Computed values

elementary step CH3OH* + * → CH2OH* + H* on Rh(211) | harmonic transition-state theory on optB88-vdW//rev-vdW-DF2 (remark: the same calculation in rev-vdW-DF2 missed its lab check on barriers) | lg(k_fwd/s⁻¹) at 200 °C 7.1 | lg(k_fwd/s⁻¹) at 300 °C 7.9 | lg(k_fwd/s⁻¹) at 400 °C 8.5 | log₁₀(k_−1/s⁻¹), reverse step, per site with θ = 1 for each reacting adsorbate, T = 300 °C 5.3 | log10 of the reaction probability per incident gas molecule at 300 °C -0.9
β-Si3N4 (space group P63/m, hexagonal), substitutional Y impurity at the Si site (YSi), charge +1, spin 1, about Cs symmetry, nucleus: Y with 7 N at 2.20 to 2.91 Å, part of the defect, 4.05 Å from the atom with the most spin | PBEsol on HSE06 geometries | spin-up minus spin-down electron count in the atom's Voronoi cell 0.001 electrons